Simulation summary

PdV2S2Se4 (C2/m, monoclinic), atomically thin sheet, 2 ML; hybrid DFT (HSE06); density of states within about 0.2 eV of the Fermi level 0.147 states/eV per atom
Hf2N (P-3m1, trigonal); v2-sregTM; density of states within about 0.2 eV of the Fermi level 0.756 states/eV per atom; mean Fermi velocity 3.165 10⁵ m/s
Sc5As4Se (Immm); DFT (PBEsol); density of states within about 0.2 eV of the Fermi level 0.208 states/eV per atom; shear modulus (Hill average) 60.67 GPa; Young's modulus (Hill average) 149.3 GPa; Poisson's ratio (Hill average) 0.230; longitudinal speed of sound in a polycrystal 5.847 km/s; transverse speed of sound in a polycrystal 3.461 km/s
YRh2Sn (P6_3/mmc, hexagonal); hybrid DFT (HSE06); density of states within about 0.2 eV of the Fermi level 0.508 states/eV per atom
Y5ScCu4 (P4/mmm), (110) surface, 7.3 Å film; hybrid DFT (HSE06); density of states within about 0.2 eV of the Fermi level 0.857 states/eV per atom
NiCuAl (I4mm), (110) surface, 10.3 Å film; DFT-LDA; density of states within about 0.2 eV of the Fermi level 0.479 states/eV per atom
NbPd (P4/mmm), (110) surface, 9.8 Å film; BLYP; density of states within about 0.2 eV of the Fermi level 1.004 states/eV per atom
YGe (I4_1/amd, tetragonal), (001) face, t_film = 5.3 Å; r2SCAN+rVV10 (remark: doubtful); density of states within about 0.2 eV of the Fermi level 0.692 states/eV per atom
Fe3Pt2Ni (P4/mmm, tetragonal), (110) face, t_film = 7.5 Å; hybrid DFT (HSE06); density of states within about 0.2 eV of the Fermi level 0.306 states/eV per atom; spin polarisation near the Fermi level -20.26 %; largest spin moment on one atom 3.534 μB
YScSe2 (R3m, rhombohedral); hybrid DFT (HSE06); density of states within about 0.2 eV of the Fermi level 0.205 states/eV per atom; mean Fermi velocity 3.226 10⁵ m/s
SrLaZn2Si2 (P-3m1, trigonal), (11-20) face, t_film = 10.5 Å; DFT (r2SCAN); density of states within about 0.2 eV of the Fermi level 0.482 states/eV per atom
La2Rh2Ga (Cmce, orthorhombic); DFT (r2SCAN); density of states within about 0.2 eV of the Fermi level 0.797 states/eV per atom